scandium platinum germanide ScPt<sub>3</sub>Ge (P4mm, #99) / HSE / electronic DOS in a window of about ±0.2 eV centered on the Fermi energy: 0.317 states/eV per atom / G<sub>VRH</sub>: 50.61 GPa / modulus of elasticity (Hill average): 135.1 GPa / elastic modulus C<sub>11</sub>: 202.0 GPa / elastic modulus C<sub>12</sub>: 112.9 GPa / elastic modulus C<sub>13</sub>: 92.89 GPa
La-Co-In compound La<sub>2</sub>CoIn<sub>8</sub> (P4/mmm, #123) / GGA-PBEsol / volume: 23.9 A^3/atom
strontium vanadium fluoride SrVF<sub>6</sub> (Fm-3m, #225) / r²SCAN (remark: doubtful: the run may have ended in a false, metastable or unconverged electronic or spin state) / min. optical phonon freq. at Γ (imag. as negative): -826.6 cm-1
titanium cobalt iridium germanide Ti<sub>2</sub>CoIrGe<sub>2</sub> (Pmc2<sub>1</sub>, #26) / r²SCAN / electronic DOS in a window of about ±0.4 eV centered on the Fermi energy: 0.697 states/eV per atom / G<sub>VRH</sub>: 85.62 GPa / modulus of elasticity (Hill average): 223.2 GPa / VRH Poisson's ratio: 0.304 / v<sub>L</sub> (polycrystal): 5.668 km/s / polycrystalline transverse sound velocity: 3.010 km/s
As1 Ga1 In2 P2 (I4mm, #107) / PBEsol+D3 (remark: doubtful: it includes the strain energy of another functional's geometry) / enthalpy of formation: -0.03 eV per atom
calcium manganese antimonide CaMn<sub>2</sub>Sb<sub>2</sub> (P-3m1, #164), ε<sub>biax</sub> = +2% in the (0001) plane / r²SCAN (remark: not the ground state) / total magnetic moment per atom: 1.75 μB per atom
Sc-Pt-Au compound Sc<sub>3</sub>PtAu<sub>2</sub> (P4/mmm, #123), cell parameters taken from Sc<sub>3</sub>PtNi<sub>2</sub> / HSE (remark: doubtful) / electronic DOS in a window of about ±0.2 eV centered on the Fermi energy: 0.411 states/eV per atom
TiNbC (P3m1), P3m1 order with 25% unlike pairs / HISS (remark: doubtful: it includes the strain energy of another functional's geometry) / configurational energy relative to the ordered P-3m1 structure containing 12% unlike pairs: 12.13 meV atom⁻¹